Calculated properties

Task: estimate the DD-r2SCAN result for P on C's site next to interstitial H in 4H-SiC (space group P63mc) (on the quasi-cubic site of C, net spin 1 μB at charge +1 and 0 μB at charge 0, in a metastable form at charge +1) (remark: one charge is never the lowest (negative U); such values missed their lab check).
Answer: relaxation energy (charge +1, from the geometry of charge 0) 0.46 eV, Huang Rhys factor (charge +1, from the geometry of charge 0) 6.9, effective phonon energy (charge +1, along the +1/0 configuration coordinate) 60 meV, relaxation energy (charge 0, from the geometry of charge +1) 0.74 eV, Huang Rhys factor (charge 0, from the geometry of charge +1) 8.7 and effective phonon energy (charge 0, along the +1/0 configuration coordinate) 81 meV

Task: estimate the r2SCAN result for interstitial O in HfZrO4 (space group Pc) (net spin 0 μB at charge +2 and 1 μB at charge +1, in a metastable form at charge +2) (remark: one charge is never the lowest (negative U); one charge would lose its carrier to a band; such values missed their lab check).
Answer: relaxation energy (charge +1, from the geometry of charge +2) 3.56 eV

Q: What does DD-r2SCAN give for a pair made of an O vacancy defect and a Ge atom occupying an Al lattice site in alpha-Al$_{2}$O$_{3}$ (total magnetic moment 0 μB for q = +3 and 1 μB for q = +2, metastable configuration at q = +3) (remark: one charge is never the lowest (negative U); the pair isn't bound at some charges; such values missed their lab check)?
A: The relaxation energy (charge +3, from the geometry of charge +2) is 1.82 eV, the Huang Rhys factor (charge +3, from the geometry of charge +2) is 40, the effective phonon energy (charge +3, along the +3/+2 configuration coordinate) is 40 meV, the relaxation energy (charge +2, from the geometry of charge +3) is 1.86 eV, the Huang Rhys factor (charge +2, from the geometry of charge +3) is 40 and the effective phonon energy (charge +2, along the +3/+2 configuration coordinate) is 40 meV.

Q: What does HISS give for Fe on Ga's site next to interstitial N in wurtzite GaN (space group P63mc) (net spin 3 μB at charge +1 and 4 μB at charge 0, in a metastable form at charge +1) (remark: may be a broken-symmetry spin state; such values missed their lab check)?
A: The relaxation energy (charge +1, from the geometry of charge 0) is 0.75 eV, the Huang Rhys factor (charge +1, from the geometry of charge 0) is 15, the effective phonon energy (charge +1, along the +1/0 configuration coordinate) is 46 meV, the relaxation energy (charge 0, from the geometry of charge +1) is 0.61 eV, the Huang Rhys factor (charge 0, from the geometry of charge +1) is 11 and the effective phonon energy (charge 0, along the +1/0 configuration coordinate) is 49 meV.

Q: What does HISS give for a pair made of an O vacancy defect and a Sc atom occupying a Hf lattice site in monoclinic HfO$_{2}$ (4-fold Hf-coordinated O site, mean distance 2.20 Å, total magnetic moment 1 μB for q = 0 and 0 μB for q = -1, metastable configuration for q = 0) (remark: such values missed their lab check)?
A: The relaxation energy (charge 0, from the geometry of charge -1) is 1.05 eV, the Huang Rhys factor (charge 0, from the geometry of charge -1) is 31, the effective phonon energy (charge 0, along the 0/-1 configuration coordinate) is 28 meV, the relaxation energy (charge -1, from the geometry of charge 0) is 1.04 eV, the Huang Rhys factor (charge -1, from the geometry of charge 0) is 30 and the effective phonon energy (charge -1, along the 0/-1 configuration coordinate) is 29 meV.